DFT results

compound; case; theory; remark; isotropic ¹¹⁹Sn hyperfine coupling constant A_iso [MHz]; anisotropic ¹¹⁹Sn hyperfine coupling constant b (A∥ = a + 2b) [MHz]
rutile tin dioxide; Sc_Sn, charge +1, spin 1, about C2v symmetry, nucleus: Sn with 6 O at 2.04 to 2.09 Å, 4.81 Å from the atom with the most spin, mean of 4 alike; r²SCAN on HSE06 geometries; the isotropic part lacks core polarization; 14.0; -0.24